Simulation summary

Calculations on CsOsF6 [#166] with r²SCAN+D3(BJ) yield a magnetic moment per atom of 0.38 μB/atom. Calculations on W3TiC4 [#187] with LDA (VWN) yield a magnetic moment per atom of 0.00 μB/atom.